Relaxed structures from a DFT study of the reaction H2* + F* → HF* + H* on Ru/Si-terminated CsCl-type RuSi(110) precovered with 15.4 F per nm²

They can include metastable forms and reference structures, such as a clean host or a free molecule. Learned potentials proposed many of the starting structures, and made any amorphous part.

A slab (F15Ru32Si32), relaxed in rev-vdW-DF2 with the first 32 atoms held:
79
Lattice="10.1525 0 0 -3.3842 9.5719 0 0 0 22.5" pbc="T T F"
Ru 0.846 1.196 6
Si 3.384 1.196 6
Ru 5.922 1.196 6
Si 8.46 1.196 6
Si 0 3.59 6
Ru 2.538 3.59 6
Si 5.076 3.59 6
Ru 7.614 3.59 6
Ru -0.846 5.982 6
Si 1.692 5.982 6
Ru 4.23 5.982 6
Si 6.768 5.982 6
Si -1.692 8.375 6
Ru 0.846 8.375 6
Si 3.384 8.375 6
Ru 5.922 8.375 6
Si 0 0 8.072
Ru 2.538 0 8.072
Si 5.076 0 8.072
Ru 7.614 0 8.072
Ru -0.846 2.393 8.072
Si 1.692 2.393 8.072
Ru 4.23 2.393 8.072
Si 6.768 2.393 8.072
Si -1.692 4.786 8.072
Ru 0.846 4.786 8.072
Si 3.384 4.786 8.072
Ru 5.922 4.786 8.072
Ru -2.538 7.179 8.072
Si 0 7.179 8.072
Ru 2.538 7.179 8.072
Si 5.076 7.179 8.072
Ru 0.861 1.185 9.988
Ru 5.947 1.234 10.037
Ru 2.522 3.578 10.002
Ru -0.884 5.968 9.99
Ru 4.229 6.032 10.031
Ru 0.888 8.371 10.017
Si 8.461 1.204 10.127
Si 0.015 3.591 10.145
Ru 7.571 3.612 10.102
Si 1.625 5.923 10.097
Ru 5.972 8.413 10.106
Si 3.409 1.17 10.196
Si 5.063 3.711 10.175
Si 6.741 6.054 10.255
Si -1.594 8.406 10.279
Si 3.409 8.446 10.258
Ru 2.538 6.983 11.868
Ru -0.78 2.356 11.987
Ru 0.779 4.826 12.02
Ru 7.64 0.085 12.089
Ru 2.415 0.267 12.15
Ru 4.214 2.518 12.128
Si 6.675 2.445 12.196
Ru 6.034 4.845 12.228
Ru -2.224 7.132 12.206
Si -3.326 9.532 12.253
Si -1.668 4.746 12.522
Si 1.75 2.637 12.558
F 1.068 7.768 13.408
F 4.615 7.698 13.498
Si 4.104 4.252 13.627
F 2.966 5.488 13.599
F 5.893 0.063 13.71
F 9.738 0.179 13.837
F 7.264 2.212 13.752
Si -0.369 7.035 13.764
Si 5.678 6.491 13.944
Si 4.68 1.172 13.999
F 8.376 4.452 14.14
F 1.457 2.677 14.176
F 0.416 5.611 14.151
F 3.336 0.261 14.316
F 7.014 7.362 14.324
F 4.025 3.958 15.188
F -0.724 7.511 15.236
F 5.179 6.239 15.438
F 5.086 1.606 15.47
